rev-vdW-DF2 predicts that the surface reaction cyclo[C(CH₂CH₃)(SiI)CHCHCHCH](ads) → cyclo[C(CH₂CH₃)(Si)CHCHCHCH](ads) + I(ads) on IrSi(011) (Si termination, b < a < c setting) (remark: the saddle has no imaginary mode on a rigid slab) has a transition-state Si–I bond length for the bond being broken of 3.08 angstrom, a q_ads(TS), net Bader charge of -0.71 e and a ΔE_ZPE‡ for the forward reaction of 0.00 eV.
ωB97M-V//ωB97X-D3(BJ) gives the formation of the CF₃CFC(O)CF(CF₃)₂⁺/F⁻ ion pair (cation rearranged) in electron collisions with free C₆F₁₂O molecules (parent molecule: perfluoro(2-methyl-3-pentanone)) (remark: not checked against measurements) a thermodynamic threshold energy at 0 K of 10.59 eV.
RPBE-D3//r2SCAN+rVV10 gives EtSH adsorbed on amorphous Si3N4 with 4.3 NH2 and 4.3 NH per nm² (coverage 0.86 per nm², intact) (remark: not checked against measurements; one small patch, and a learned potential made the glass; the surface is metastable, as it has a lower form) an adsorbate binding energy Eb (more negative = stronger binding) of -0.68 eV.
ωB97M-V//ωB97X-D3(BJ) gives gaseous MgMe(OH) (name: hydroxo(methyl)magnesium) a Mg 3s AO contribution to the excess-electron MO (optimized anion) of 44 %, a C 2p AO contribution to the excess-electron MO (optimized anion) of 6 %, an excess-electron MO fraction outside the free atoms' occupied AO shells (optimized anion) of 42 % and an rms radius of the anion orbital holding the extra electron after geometry relaxation of 3.2 angstrom.
DFT-HSE06 gives Rh at an interstitial site in GaN (overall spin moment 2 μB when the defect charge is +1, 1 μB when it is 0) (remark: such energies were too low in their lab check) an optical ionization energy (vertical) for electron detrapping from charge 0 of 2.08 eV and a vertical luminescence energy for valence-band hole capture, initial defect charge 0 of 1.13 eV.
r2SCAN+rVV10 predicts that individual Ag atom on a free-standing 1H-MoSe₂ monolayer in which O occupies one Se site of the upper Se plane (binding site reached from above, in-plane periodic sheet, 81 atoms per cell excluding the adatom) has a highest occupied molecular orbital (HOMO) energy with respect to the vacuum on the atom's side of the sheet of -4.43 eV and a LUMO level, with the atom-side vacuum level as zero of -4.03 eV.
r2SCAN with semicore states predicts that an O atom (bonded to 4 Zn at 1.93 to 1.99 Å) in amorphous phase of In-Ga-Zn-O with 1:1:4 cation stoichiometry (defect-free, melt-quenched sample 4) (remark: such values missed their lab check; a learned potential made the glass) has a ¹⁷O quadrupolar coupling constant C_Q of -2.53 MHz.
HSE06 on r2SCAN+rVV10 geometries predicts that anatase TiO₂:Ge (1 Ge_Ti per 8 f.u.) (at equilibrium lattice parameters) (remark: the same calculation in r2SCAN+rVV10 missed its lab check; these methods wrongly put other TiO2 phases below rutile) has a total-energy difference (this phase minus rutile) of -66.9 meV per formula unit.